Simulation summary

Compound; Symmetry; Case; Functional; Result
La2Pd5P2; P4/mmm, tetragonal; -; r²SCAN; "P 3p electron count per atom (filled states) 3.6; occupied P 3p band center relative to the Fermi level -4.69 eV"
SrAu3Si; P4/nmm, tetragonal; -; r²SCAN; "shortest Au–Si distance 2.38 Å; shortest Sr–Au distance 3.28 Å"
Ca2Pt4Zn5; Fmmm, orthorhombic; -; r²SCAN; "average atomic basin volume of calcium from Bader analysis 14.0 Å³; average atomic basin volume of platinum from Bader analysis 24.7 Å³; average atomic basin volume of zinc from Bader analysis 15.0 Å³"
RbSnI2Br; P2_1/m, monoclinic; 119Sn Mössbauer effect; r²SCAN+rVV10; "Sn IS vs. CaSnO3 or SnO2 3.65 mm/s; Sn quadrupole splitting 0.81 mm/s; electric field gradient (EFG) Vzz at tin nuclei -9.77 ×10²¹ V/m²; asymmetry parameter η of the Sn EFG tensor 0.10"